According to r2SCAN+rVV10, a rhombohedral YOF(0001)/fcc Cu(111) junction (remark: this method missed its lab check) has a zero-frequency relative permittivity of the film's bulk crystal in the out-of-plane direction of 11.3 and an optical dielectric constant of the film's bulk crystal along the film normal of 3.11.
According to r2SCAN+rVV10, a film of Pt(001) on Si2N2O(110) has an interface spacing of 1.74 Å.
According to r2SCAN+rVV10, a trigonal Ta2C(0001)/hexagonal Ta3AlC2(0001) junction has a W_sep of 6.87 J m⁻², a shortest interatomic distance across the interface of 2.99 Å and a Φ(Ta2C) − Φ(Ta3AlC2) of -0.03 eV.
According to r2SCAN+rVV10, P63mc CdSe(10-10) on R-3m LaCuO2(01-12) has a W_sep of 0.66 J m⁻², a shortest interatomic distance across the interface of 2.22 Å and an interface dipole of 1.19 eV.
At the r2SCAN+rVV10 level, a trigonal ZrTe2(0001)/trigonal Te(10-10) junction (remark: this method failed a lab check: work of separation) shows a W_sep of 0.25 J m⁻².
According to HSE06 hybrid DFT, P in place of Si at the interface of C49-TiSi2(010) on Si(001) (1.69×10¹⁴ per cm²) (remark: an idealized interface; the same calculation in r2SCAN failed its lab check) has an electron Schottky barrier height shift, doped minus undoped of 0.09 eV.
According to a dielectric-dependent hybrid+SOC, BiSc0.5Lu0.5O3/Sr0.5Pb0.5SnO3 on BiSc0.5Lu0.5O3(001) has a ΔEv (BiSc0.5Lu0.5O3 relative to Sr0.5Pb0.5SnO3) of 0.340 eV, a computed Eg(BiSc0.5Lu0.5O3) of 3.556 eV and a computed Eg(Sr0.5Pb0.5SnO3) of 3.211 eV.
According to r2SCAN meta-GGA, CdSb on amorphous SiO2 (remark: a learned potential made the glass) has an eWF of 4.228 eV, a separated-electrode WF of 4.281 eV and an unrelaxed work of adhesion of 0.077 J m⁻².
According to r2SCAN meta-GGA, Si(111) contacted by α-FeSi2, with segregated C has an interface energy E_int of 1.39 J m⁻².
According to r2SCAN with HSE06 band edges, ZnSe(001) contacted by Re (remark: this method failed a lab check: a barrier's change between two contacts on one III–V crystal; this method failed a lab check: a barrier's change between two nitrides or other such compounds on Si or Ge) has an electron barrier height of 1.51 eV and a hole barrier height of 0.78 eV.
According to r2SCAN meta-GGA, crystalline Pt3Cd deposited on a-HfSiO4, interfacial oxygen 7 nm⁻² (remark: a learned potential made the glass) has a separated-electrode WF of 5.105 eV and an unrelaxed work of adhesion of 1.202 J m⁻².
According to r2SCAN+rVV10, a cubic HfB12(111)/trigonal CaMg2N2(0001) junction has a shortest interatomic distance across the interface of 1.33 Å and an interface dipole of 3.26 eV.